Computed values

1. reaction Rh(C2H4)2(Cp)* + H* → Rh(C2H4)2* + CpH* on Rh(100): RPBE//rev-vdW-DF2 (remark: an adsorbate's ring lies on the surface, and has nearly left its metal; the path may rise further; the barrier may be far too high, as the path may not begin at the reactant's lowest pose; only an estimate, as no saddle converged) ΔE‡ from the separately adsorbed reactants 0.95 eV